Computed values

Within PBE0@PBE, tetragonal cadmium lead oxide CdPb3O4 (space group P4mm) is found to have a theoretical smallest valence-to-conduction band gap at the same k-point of 3.286 eV.
An atomically thin sheet of monoclinic hafnium titanium sulfide Hf2TiS6 (space group C2/m) (2 layers) was studied in PBE, where its effective mass of electrons equals 0.51 m_e.
Within PBEsol, trigonal Ni3AgAl6 intermetallic (space group P-3m1) is found to have a volume per atom of 14.4 Å3/atom.
As replacing S (next to 1 Mo and 2 Ti) in orthorhombic titanium molybdenum tantalum sulfide TiMo2TaS8 (space group Pmm2) (1 in 32) was studied in PBE+D3(BJ), where its DOS within ~0.4 eV of E_F equals 0.507 states/eV per atom.
A sheet of Ga2SeTe was studied in PBE+D4 (remark: doubtful), where its ionization potential equals 5.37 eV.
Within PBE, the (10-10) surface of trigonal titanium chromium selenide TiCrSe2 (space group P-3m1) (12.7 Å film) is found to have a DOS within ~0.2 eV of E_F of 0.499 states/eV per atom, a spin polarization ratio near the Fermi energy of 22.94 % and a highest spin moment of any atom of 3.401 Bohr magnetons.
SnSi7 (space group P-43m) was studied in PBE, where its maximum phonon frequency at Γ (simulation cell) equals 469.3 cm⁻¹ and its ΔH_mix from the Fd-3m end members Si and Sn equals 80.74 meV per atom.
The (010) surface of TiSi (space group Cmmm) (6.2 Å film) was studied in LDA, where its DOS within ~0.2 eV of E_F equals 0.807 states/eV per atom.
A neutral vacant Zr site (site 1 of 2) in orthorhombic ordered Zr0.75Hf0.25O2 (space group Pmm2) (24-atom cell) was studied in PBE, where its theoretical largest spacing between adjacent energy levels near the Fermi level equals 4.057 eV and its theoretical energy separation between the highest filled and lowest empty states equals 0.000 eV.
Within r2SCAN, orthorhombic titanium tungsten silicide TiWSi4 (space group F222) is found to have a DOS within ~0.4 eV of E_F of 0.299 states/eV per atom.
The (11-20) surface of ZrV2CN2 (space group P3m1) (9.1 Å film) was studied in PW91, where its theoretical E_g equals 0.00 eV.
Within r2SCAN, C substituting for B in hexagonal ReB2 (space group P63/mmc) (1 in 16) is found to have a DOS within ~0.4 eV of E_F of 0.174 states/eV per atom.
Within PET-OMat-S (machine-learned potential), monoclinic Nb2W3Mo2 intermetallic (space group C2/m) is found to have a volume per atom of 16.6 Å3/atom.
Within BLYP, a neutral O interstitial in BaSrHf2O6 (space group Cmmm) (30-atom cell) is found to have a total magnetization of the cell of 2 Bohr magnetons and a highest spin moment of any atom of 1.091 Bohr magnetons.
The (001) surface of monoclinic magnesium nickel telluride MgNiTe4 (space group P21/c) (10.0 Å film) was studied in PBEsol, where its work function φ equals 4.57 eV.
Within r2SCAN, the (11-20) surface of Ga3Al2As5 (space group R3m) (4.0 Å film) (remark: doubtful: it includes the strain energy of another functional's geometry) is found to have a surface energy per unit area of 0.61 J/m².